## MoZr4HfN6 (P3m1, #156)
DFT-r2SCAN results
density of states N(E) averaged over approximately EF ± 0.4 eV: 0.395 states/eV per atom

## PdNi2Ti3Ge3 (Amm2, #38)
DFT (LDA) results
density of states N(E) averaged over approximately EF ± 0.4 eV: 0.684 states/eV per atom
energy relative to the composition-weighted average of TiPdGe and TiNiGe in their P-62m forms: 3.151 meV/atom

## Fe2MgO3 (C2/m, #12), at 4.5 GPa
N12 results
remark: not the ground state
density of states N(E) averaged over approximately EF ± 0.4 eV: 0.622 states/eV per atom
max. atomic spin moment ms: 3.289 μ_B

## Pt4HfSe9Te (P3m1, #156)
rMS-RPBEl results
density of states N(E) averaged over approximately EF ± 0.4 eV: 0.225 states/eV per atom

## La3Cd2Sn2 (Immm)
DFT-PBEsol results
density of states N(E) averaged over approximately EF ± 0.4 eV: 0.916 states/eV per atom
polycrystalline shear modulus in the Voigt-Reuss-Hill approximation: 25.62 GPa
VRH Young's modulus: 66.32 GPa
highest phonon frequency at q = 0 for the cell used in the calculation: 185.4 1/cm
Poisson's ratio (Hill): 0.294
vL (polycrystal): 3.528 km s⁻¹

## TiSe (P4/mmm)
DFT-r2SCAN results
density of states N(E) averaged over approximately EF ± 0.4 eV: 0.531 states/eV per atom
polycrystalline shear modulus in the Voigt-Reuss-Hill approximation: 101.6 GPa
VRH Young's modulus: 239.2 GPa
highest phonon frequency at q = 0 for the cell used in the calculation: 208.8 1/cm
Poisson's ratio (Hill): 0.177
vL (polycrystal): 6.353 km s⁻¹

## In3Rh2Ru (P4/mmm, #123)
DFT-r2SCAN results
density of states N(E) averaged over approximately EF ± 0.4 eV: 0.404 states/eV per atom
highest phonon frequency at q = 0 for the cell used in the calculation: 220.8 1/cm

## Al2RuCo3 (P4mm, #99)
BEEF-vdW results
density of states N(E) averaged over approximately EF ± 0.4 eV: 0.895 states/eV per atom
spin polarization near the Fermi level: -43.08 %
max. atomic spin moment ms: 1.460 μ_B